First-principles data

Q: What does HSE06 give for the phosphorus interstitial (P_i) in γ-InSe (R3m, #160) (remark: a lower state may be missing; this method missed its lab check)?
A: The most positive thermodynamically stable charge state is 1 e and the lowest stable charge state is -1 e.

Q: What does r²SCAN+rVV10 with HSE06 band edges give for a lanthanum-for-tungsten substitution (La_W) in 2H-WS2 (remark: this method missed its lab check)?
A: The most positive thermodynamically stable charge state is 0.00 e.

Task: estimate the r²SCAN+rVV10 with HSE06 band edges result for a tin-for-phosphorus substitution (Sn_P) in InP (remark: this method missed its lab check).
Answer: most positive thermodynamically stable charge state 1 e and lowest stable charge state -1 e

Q: What does HSE06 give for an antimony-for-aluminum substitution (Sb_Al) in Al7BN8 (Cm, #8) (an ordered alloy, on the 4b site with 4 N neighbours at a mean 1.90 Å)?
A: The most positive thermodynamically stable charge state is 2 e.

Task: estimate the r²SCAN with HSE06 band edges result for As on Ta's site in B-Ta2O5 (C2/c).
Answer: most positive thermodynamically stable charge state 2 e and lowest stable charge state -2 e

Q: What does DD-RSH-CAM give for a zirconium-for-cadmium substitution (Zr_Cd) in zinc-blende CdS (F-43m, #216) (remark: a further charge may be stable)?
A: The most positive thermodynamically stable charge state is 2 e and the lowest stable charge state is 0.00 e.

Task: estimate the DD-RSH-CAM result for a rhenium-for-silicon substitution (Re_Si) in 4H-SiC (on the 2b site with 4 C neighbours at a mean 1.89 Å) (remark: a charge may not be stable).
Answer: most positive thermodynamically stable charge state 2 e

Task: estimate the HSE06 result for Ru on Ti's site in Pb2ZrTiO6 (R3m) (remark: a charge may not be stable).
Answer: most positive thermodynamically stable charge state 3 e

Q: What does HSE06 give for Si on O's site in HfO2 (Pca21) (on the 4a site with 3 Hf + 1 O neighbours at a mean 2.21 Å) (remark: a further charge may be stable)?
A: The most positive thermodynamically stable charge state is 6 e and the lowest stable charge state is -2 e.

Q: What does HSE06 give for the oxygen interstitial (O_i) in CuAu-ordered GaAlAs2 (P-4m2, #115) (an ordered alloy) (remark: a further charge may be stable; a lower state may be missing; this method missed its lab check)?
A: The most positive thermodynamically stable charge state is 0.00 e and the lowest stable charge state is -2 e.

Task: estimate the r²SCAN with HSE06 band edges result for the phosphorus interstitial (P_i) in InAl7N8 (Cm, #8) (an ordered alloy) (remark: a lower state may be missing; the guest may have taken a host atom's site).
Answer: most positive thermodynamically stable charge state 5 e

Q: What does DD-RSH-CAM give for the titanium interstitial (Ti_i) in GaP (remark: a lower state may be missing; a charge may not be stable; this method missed its lab check)?
A: The most positive thermodynamically stable charge state is 3 e.

Q: What does r²SCAN with HSE06 band edges give for an antimony-for-silicon substitution (Sb_Si) in sinoite (Si2ON2) (remark: a further charge may be stable; this method missed its lab check)?
A: The most positive thermodynamically stable charge state is 1 e.

Q: What does r²SCAN with HSE06 band edges give for a bromine-for-oxygen substitution (Br_O) in anatase (TiO2) (remark: a further charge may be stable; this method missed its lab check)?
A: The most positive thermodynamically stable charge state is 7 e and the lowest stable charge state is 0.00 e.

Q: What does r²SCAN+rVV10 with HSE06 band edges give for I on Te's site in ZnTe (F-43m) (remark: this method missed its lab check)?
A: The most positive thermodynamically stable charge state is 1 e and the lowest stable charge state is -1 e.

Q: What does HSE06 give for the copper interstitial (Cu_i) in MgO (remark: a lower state may be missing; a further charge may be stable; this method missed its lab check)?
A: The most positive thermodynamically stable charge state is 2 e and the lowest stable charge state is 0.00 e.

Task: estimate the DD-RSH-CAM result for a silicon-for-carbon substitution (Si_C) in B4C (Cm, #8) (on the 2a site with 6 B neighbours at a mean 1.74 Å) (remark: a charge may not be stable; a further charge may be stable).
Answer: most positive thermodynamically stable charge state 0.00 e and lowest stable charge state -2 e

Task: estimate the r²SCAN with HSE06 band edges result for a carbon-for-oxygen substitution (C_O) in bixbyite Y2O3 (remark: a further charge may be stable).
Answer: most positive thermodynamically stable charge state 4 e and lowest stable charge state -2 e

Q: What does r²SCAN with HSE06 band edges give for the zinc interstitial (Zn_i) in alpha-Si3N4 (P31c, #159) (remark: a lower state may be missing; a further charge may be stable)?
A: The most positive thermodynamically stable charge state is 2 e.

Task: estimate the DD-RSH-CAM result for a beryllium-for-aluminum substitution (Be_Al) in AlSb (remark: this method missed its lab check).
Answer: most positive thermodynamically stable charge state 0.00 e and lowest stable charge state -1 e

Task: estimate the DD-RSH-CAM result for the sodium interstitial (Na_i) in α-SnO (P4/nmm, #129) (remark: a lower state may be missing; this method missed its lab check).
Answer: most positive thermodynamically stable charge state 1 e and lowest stable charge state 0.00 e

Task: estimate the HSE06 result for a bismuth-for-copper substitution (Bi_Cu) in Cu2O (Pn-3m, #224) (remark: a charge may not be stable).
Answer: most positive thermodynamically stable charge state 2 e and lowest stable charge state -1 e

Task: estimate the HSE06 result for Cl on O's site in hexagonal La2O3 (P-3m1) (on the 1a site with 6 La + 6 O neighbours at a mean 2.94 Å) (remark: a lower state may be missing; a further charge may be stable; this method missed its lab check).
Answer: most positive thermodynamically stable charge state 1 e

Q: What does DD-RSH-CAM give for interstitial N in wurtzite CdSe (P63mc) (remark: a lower state may be missing; a charge may not be stable; this method missed its lab check)?
A: The most positive thermodynamically stable charge state is 2 e and the lowest stable charge state is -1 e.

Q: What does HSE06 give for bromine at a substitutional site (Br_Ge) in Ge (remark: a charge may not be stable; this method missed its lab check)?
A: The most positive thermodynamically stable charge state is 2 e and the lowest stable charge state is -1 e.

Q: What does HSE06 give for the ruthenium interstitial (Ru_i) in ferroelectric LiTaO3 (R3c, #161) (remark: a lower state may be missing; a further charge may be stable; this method missed its lab check)?
A: The most positive thermodynamically stable charge state is 5 e and the lowest stable charge state is 0.00 e.

Task: estimate the r²SCAN with HSE06 band edges result for the sodium interstitial (Na_i) in ZnInGaO4 (R3m, #160) (remark: a lower state may be missing).
Answer: most positive thermodynamically stable charge state 1 e and lowest stable charge state 0.00 e

Task: estimate the r²SCAN+rVV10 with HSE06 band edges result for a hydrogen-for-selenium substitution (H_Se) in As2Se3 (C2/m, #12) (on the 4i site with 3 As neighbours at a mean 2.64 Å) (remark: this method missed its lab check).
Answer: most positive thermodynamically stable charge state 1 e and lowest stable charge state -1 e

Task: estimate the DD-RSH-CAM result for a silicon-for-sulfur substitution (Si_S) in 3R-MoS2 (on the 3a site with 3 Mo neighbours at a mean 2.40 Å) (remark: a lower state may be missing; a further charge may be stable).
Answer: most positive thermodynamically stable charge state 0.00 e and lowest stable charge state -2 e

Task: estimate the r²SCAN with HSE06 band edges result for a molybdenum-for-germanium substitution (Mo_Ge) in α-quartz GeO2 (remark: a further charge may be stable).
Answer: most positive thermodynamically stable charge state 2 e and lowest stable charge state 0.00 e

Q: What does HSE06 give for a fluorine-for-oxygen substitution (F_O) in cubic SrTiO3 (remark: a further charge may be stable; this method missed its lab check)?
A: The most positive thermodynamically stable charge state is 1 e and the lowest stable charge state is 0.00 e.

Task: estimate the r²SCAN with HSE06 band edges result for the carbon interstitial (C_i) in alpha-Ga2O3 (remark: a lower state may be missing; a charge may not be stable; a further charge may be stable).
Answer: most positive thermodynamically stable charge state 4 e and lowest stable charge state -2 e